Simulation summary

Formula & Space group & System & Method & Largest atomic spin magnetic moment [Bohr magnetons] \\
\hline
MnSe2O5 & C2/c & (001) surface, 12.7 Å film & PBEsol & 4.240 \\
(110)-oriented NiTaO4 surface & I41md & 11.6 Å thick layer & PBEsol+U & 1.083 \\